perovskite-type RbNbO3 in Amm2, -3% biaxial strain in the (001) plane by GW (G₀W₀@PBE) -> calculated minimum direct band gap 4.414 eV
Nb2Zr3N5 in R-3m by r2SCAN+rVV10+SOC -> calculated bandgap energy 0.00 eV